Calculated properties

[ωB97M-V/SMD//B3LYP-D4 with no outer waters] [In(H₂NSO₃)(H₂O)₅]2+ cation in aqueous media, octahedral, singlet, ligand bound by 1 amide N; ligand, in any protonation state: sulfamate: energy of the highest occupied molecular orbital = -10.984 eV, energy of the lowest unoccupied molecular orbital (which may be diffuse) = -0.165 eV, ΔG_solv (implicit solvent) = -1133.4 kJ mol⁻¹, dipole moment about the center of mass = 27.39 D
[ωB97M-V/SMD//B3LYP-D4 with no outer waters] [NiF₂(H₂O)₄](aq), octahedral, triplet: energy of the highest occupied molecular orbital = -10.110 eV, energy of the lowest unoccupied molecular orbital (which may be diffuse) = 0.619 eV, ΔG_solv (implicit solvent) = -227.6 kJ mol⁻¹, electric dipole moment = 13.82 D
[ωB97M-V/SMD//B3LYP-D4 with no outer waters] [MoO₃(H₃SiO₄)]- in aqueous media, tetrahedral, singlet, ligand bound by 1 O, protonated at O ×3; ligand, in any protonation state: silicate: energy of the highest occupied molecular orbital = -10.420 eV, energy of the lowest unoccupied molecular orbital (which may be diffuse) = 0.610 eV, ΔG_solv (implicit solvent) = -309.1 kJ mol⁻¹, dipole moment about the center of mass = 10.40 D
[ωB97M-V/SMD//B3LYP-D4 with no outer waters] [Co(CH₄N₂O)(H₂O)₅]2+ cation in aqueous media, octahedral, quartet, ligand bound by 1 carbonyl O; ligand, in any protonation state: urea: energy of the highest occupied molecular orbital = -10.342 eV, energy of the lowest unoccupied molecular orbital (which may be diffuse) = 0.378 eV, ΔG_solv (implicit solvent) = -848.2 kJ mol⁻¹, dipole moment about the center of mass = 7.07 D
[ωB97M-V/SMD//B3LYP-D4 with no outer waters] HNO₃ (solvent: water), singlet, protonated at O; ligand, in any protonation state: nitrate: energy of the highest occupied molecular orbital = -11.897 eV, energy of the lowest unoccupied molecular orbital (which may be diffuse) = 0.275 eV, ΔG_solv (implicit solvent) = -13.8 kJ mol⁻¹, electric dipole moment = 3.68 D
[ωB97M-V/SMD//B3LYP-D4 with no outer waters] aqueous [Ni(C4H4O5)(H2O)5], octahedral, triplet, ligand bound by 1 carboxyl O, protonated at alcohol O; ligand, in any protonation state: L-malate: energy of the highest occupied molecular orbital = -9.782 eV, energy of the lowest unoccupied molecular orbital (which may be diffuse) = 0.585 eV, ΔG_solv (implicit solvent) = -241.8 kJ mol⁻¹, electric dipole moment = 20.01 D
[ωB97M-V/SMD//B3LYP-D4 with no outer waters] [Zr(HPO₄)(H₂PO₄)(OH)(H₂O)₄](aq), pentagonal bipyramidal, singlet, ligand bound by 2 phosphoryl O, protonated at phosphoryl O ×3; ligand, in any protonation state: phosphate: energy of the highest occupied molecular orbital = -10.203 eV, energy of the lowest unoccupied molecular orbital (which may be diffuse) = 0.523 eV, ΔG_solv (implicit solvent) = -333.4 kJ mol⁻¹, electric dipole moment = 23.89 D
[ωB97M-V/SMD//B3LYP-D4 with no outer waters] [Zr(C₂H₃O₂)(OH)₄(H₂O)]- in aqueous media, distorted octahedral, singlet, ligand bound by 1 carboxyl O; ligand, in any protonation state: acetate: energy of the highest occupied molecular orbital = -10.193 eV, energy of the lowest unoccupied molecular orbital (which may be diffuse) = 0.754 eV, ΔG_solv (implicit solvent) = -304.1 kJ mol⁻¹, dipole moment about the center of mass = 6.84 D